With r2SCAN+rVV10, we obtain for zb-AlN:Be,Zr with Be on 16.7% and Zr on 16.7% of cation sites (stress-free, one quasi-random Al32Be8Zr8N48 cell) (remark: not checked against measurements) a lattice constant a of 4.413 Å.
Calculations on the band of the bend of CH bonded to two C and two Mo (the 7th highest in wavenumber of 7 such; 3 modes per cell) at the reacting site before the step C5H5* + H* → CpH (earlier: CpH dissociates at a bond to H) on uncovered (110) face of molybdenum (1.1 nm² cell) with DFT (PBEsol) (remark: such values missed their lab check in r2SCAN+rVV10) yield a harmonic freq. (intensity-weighted avg.) of 745 cm-1.
Calculations on a substrate-free HfO2 film with a thickness of 8 cation layers, cut parallel to the (101) plane of the polar Pca21 crystal (polar axis c, 1×2 cell, with 1 × (F⁻ added on the positive face and O replaced by F on the negative face) per 73 Å² cell) with PBEsol on r2SCAN+rVV10 geometries (remark: not checked against measurements; includes the effect of the field from its faces' net charge; the bare film is only metastable) yield a surface charge-pair formation energy E_f with respect to the clean film (per pair, HF in, H2O out, favorable if negative) of -4.603 eV.
Calculations on the Pb_Li defect in ferroelectric lithium niobate with r2SCAN with HSE06 band edges (remark: a further charge may be stable) yield a most positive thermodynamically stable charge state of 3 e and a lowest stable charge state of 1 e.
With PBEsol ΔSCF on r2SCAN+rVV10 geometries, we obtain for a C atom (bonded to O and Ni) of intact adsorbed Ni(CO)4 on bare NiSi(010), in the setting Pnma, whose b is the shortest axis (coverage 0.89 per nm²) (remark: its lab check passed, but had no case like this; the thin slab distorts; the surface is metastable, as it has a lower form; partly dissociated, with a bond stretched by over 18%; at best metastable, as a reacted form is lower) a C 1s binding energy (referenced to the Fermi level, calibrated to one measured line) of 286.41 eV.
With r2SCAN meta-GGA, we obtain for an In atom (neighbours O at 2.10, 2.13, 2.16, 2.17 and 2.47 Å; nearest metal Ga at 2.96 Å; 2.15 Å from the defect) with the most spin in its sphere at an O vacancy with one H 2.9 Å away (charge 0; as H on metal; the missing O was bonded to 3 In and 1 Ga; the metals nearest to the vacant site are In at 1.8 Å, In at 2.2 Å, Ga at 2.2 Å, In at 3.4 Å and In at 3.6 Å) in InGaZnO4 (amorphous) (remark: a learned potential made the glass; it may ionize in a larger cell; this form is never the stable one in HSE06) a s-projected atomic spin population (PAW sphere) of 0.062 electrons, an α minus β p-electron population in the atom's PAW sphere of 0.044 electrons and a d contribution to the atomic spin moment inside the PAW sphere of 0.011 electrons.
With r2SCAN-D4//ωB97X-D3(BJ), we obtain for the product complex of the gas-phase ligand exchange W((CH3)3CN)2(N(CH3)2)2 + AlH3 → WH((CH3)3CN)2(N(CH3)2) + AlH2(N(CH3)2) (singlet) (remark: not checked against measurements) a H_rel (298 K, separated reactants as zero) of -193.2 kJ/mol.
With PBEsol ΔSCF on r2SCAN+rVV10 geometries, we obtain for a Cl atom (bonded to Ti of the surface) of the adsorbed product of the step WCl5 → WCl4* + Cl* on pristine TiN (100) facet (coverage 0.86 per nm²) (remark: not checked against measurements; may be in another magnetic state; the product may have lower forms) a BE(Cl 2p3/2) + Φ(adsorbate-free surface) − BE(Cl 2p3/2, Cl bonded to H in HCl gas) of -6.63 eV.
With r2SCAN meta-GGA, we obtain for a primary Ga recoil in gallium phosphide (#216) (bonded to 4 P, 144-atom cell at 0 K, kicked about 3° off [-1-1-1], 68° from pointing at a bonded neighbour, on a line that passes 2.1 Å from the P atom 4.0 Å ahead, one trajectory after a recoil of 9.95 eV) (remark: not checked against measurements) a stored energy of the relaxed damage of 6.43 eV.
With HSE06-D3(BJ)//r2SCAN+rVV10, we obtain for the etch step (*CH2)SiF3 + HF(g) + H2O(g) → *CH3 + H2O(g) + SiF4(g) (HF breaking the last Si-C back bond, with H2O as the proton's relay) on α-cristobalite SiO2(101) slab terminated by 4.9 single Si–OH groups per nm² of surface (1.63 nm² cell) (remark: r2SCAN+rVV10 missed its lab check on barriers) an energy barrier from the adsorbed reactants to the transition state of 1.94 eV, a transition-state energy relative to the separated reactants of 0.54 eV and an energy barrier for the back reaction from the adsorbed product complex of 2.15 eV.
Calculations on the V_O–H_i pair in ordered Hf0.5Zr0.5O2 (#7) (on the O site with 2 Hf + 1 Zr neighbours at a mean 2.11 Å, net spin 0 μB at charge +3 and 1 μB at charge +2) with HISS (remark: one charge is never the lowest (negative U); the pair isn't bound at some charges; the host also self-traps holes; such barriers missed their lab check, and real ones can be far lower) yield a classical hole capture barrier at charge +2 from the configuration coordinate diagram of 2.26 eV and a Marcus-theory energy barrier to hole capture, initial charge +2 of 1.83 eV.
With HISS, we obtain for an O vacancy near the interface of SiO2 on the polar faces of Al0.25Ga0.75N (3.0 Å into the amorphous SiO2 from interface 1, the metal face, (0001), of Al0.25Ga0.75N against SiO2, total charge 0, reaction: Si-Si + H2O → Si-OH + H-Si) (remark: one path at one site in one model; the molecule starts bonded to another atom; may include a change elsewhere in the stack; not checked against measurements) a reaction energy, ΔE of 0.70 eV.
Calculations on Na on Al's site in α-Al2O3 (R-3c) (charge -1, spin 1/2, about C1 symmetry, nucleus: Na with 6 O at 2.04 to 2.25 Å, part of the defect, 2.1 Å from the atom with the most spin) with DD-PBE0 on HSE06 geometries yield a ²³Na quadrupolar coupling constant CQ of 6.09 MHz and a net spin within the atom's Voronoi cell of 0.014 electrons.
With HSE06 ΔSCF, we obtain for a Ga atom (bonded to 1 F at 1.77 Å and 3 N at 1.93 to 1.96 Å; bonded to the added F; 0.8 Å into the GaN from the interface at the Ga face (0001) of GaN) at an O vacancy with added 2 F (charge 0; 0.9 Å into the amorphous SiO2 from the interface at the Ga face (0001) of GaN) in a stack of SiO2 on the polar planes of GaN (remark: atoms' shifts narrowly missed their lab check; one small model of the interface) a Ga 2p binding energy shift with respect to the same atom without the defect of -0.77 eV.
Calculations on an additional N atom in a-Ti35Al15N50 (in one cell, at the most stable site, with nearby atoms Al 1.98, Al 2.01, Ti 2.13, Ti 2.38, Ti 2.46, Ti 2.69, Ti 2.70 Å away, without zero-point energy) with RPBE on rescaled r2SCAN geometries (remark: not checked against measurements; a learned potential made the glass) yield an absorption energy per atom at the most stable site relative to N2 gas of -1.40 eV.
With r2SCAN+rVV10 on rev-vdW-DF2 geometries, we obtain for an ordered monolayer of the phosphonic acid C10H6F17O3P (R-PO(OH)2 → RPO3H* + H*, R = 1H,1H,2H,2H-perfluorodecyl, H* on a surface anion) on unpassivated (010) face of β-Ga2O3 (1.46 molecules per nm², 1 per cell) (remark: not checked against measurements; the uncoated surface has a lower, rebuilt form; protons moved, so the layer isn't quite the equation's product) a SAM formation energy per molecule vs the unfunctionalized surface and gas-phase precursor (negative if exothermic) of -5.48 eV.
Calculations on m-HfO2 (space group P21/c) with substitutional Al at 3.12% and Sc at 3.12% of cation sites plus charge-compensating vacancies at 1.56% of O sites (stress-free, one quasi-random Hf30AlScO63 cell) with r2SCAN+rVV10 (remark: not checked against measurements) yield a B_VRH of 197 GPa and a GH of 102 GPa.
With r2SCAN+rVV10, we obtain for the reaction W-O + H2O → W-OH + H-O of one molecule with one W-O bond in amorphous phase of WO3 (at one 1.69 Å bond picked as typical, with the attacked W bonded to 5 O, and the leaving O to 1 W) (remark: a learned potential made the glass; its cells are open ones, with large voids; the attacked bond doesn't fully break) a change in zero-point energy from the isolated gas molecule and empty glass to the transition state of -0.01 eV and a ΔE_ZPE for the reaction (starting from the free gas and the empty glass) of 0.09 eV.
Calculations on Be on B's site next to C on N's site in BN (F-43m) (in its lowest form at each charge) with r2SCAN meta-GGA (remark: the pair may not be bound; not checked against measurements) yield a relaxation volume ΔV_rel of the -2 charge state, Fermi energy at the valence band edge of 5.5 Å3, a charge-state -2 relaxation volume, Fermi level pinned to the conduction band edge of 4.4 Å3, a gradient of formation energy against tensile biaxial strain, (001) plane, charge -2, p-type limit (EF at VBM) of -210 meV/% and a ∂E_form/∂ε for [110] uniaxial loading with free lateral relaxation, tensile strain positive, charge -2, Fermi energy at the VBM of -105 meV/%.
Calculations on brittle cleavage on a (10-10) plane containing an interstitial lithium layer in gallium nitride (#186) (wurtzite structure, 1.51 Li per nm² or 1 per 4 primitive cells of the plane, neutral cell, cut between atomic planes 1.84 Å apart, with Ga and N outermost on both sides) with r2SCAN meta-GGA yield a decohesion energy for complete rigid separation of 4.173 J/m^2.
Calculations on Li interstitial at an a-type TED in aluminum nitride (#186) (Burgers vector 1/3⟨11-20⟩, line along [0001], glide plane (1-100), core structure: 4 ring, one defect per 10.0 Å of line) with HSE06 on r2SCAN geometries (remark: not checked against measurements) yield a thermodynamically stable defect charge state at the core, midgap Fermi level of 1 e, a thermodynamically stable defect charge state in bulk, midgap Fermi level of 1 e, a core-site defect level (+1/0) above bulk Ev of 2.84 eV and a core-site defect level (0/-1) above bulk Ev of 3.48 eV.
Calculations on the Ta_Zr defect in monoclinic zirconia (charge 0, spin 1/2, about C1 symmetry, nucleus: O with 1 Ta at 2.12 Å and 3 Zr at 2.16 to 2.27 Å, 2.12 Å from the atom with the most spin) with DD-PBE0 on HSE06 geometries (remark: the sign means little, as η is near 1) yield a nuclear quadrupole coupling constant of ¹⁷O of 1.08 MHz.
Calculations on a surface N atom (bonded to 2 Si, and to Pt of the adsorbate; 0.3 Å below the adsorbate-free surface's top heavy atom) beside reacted Pt(MeCp)Me3 (split into C9H15Pt (on N and Si) and H (on N)) on bare β-Si3N4(0001) (coverage 0.67 per nm²) with r2SCAN on r2SCAN+rVV10 geometries (remark: the surface is metastable, as it has a lower form; other products may be lower) yield a net Bader charge of the nitrogen atom in the ground state of -2.07 e and a Bader atomic charge q(N) in the core-hole final state, hole charge counted of -1.60 e.
With r2SCAN+rVV10, we obtain for the K_i defect in ordered Mg0.5Zn0.5Se (#115) (an ordered alloy) (remark: the guest may have taken a host atom's site; this charge state isn't settled) a QTAIM charge of the K atom with the defect in the -1 charge state of 0.74 e.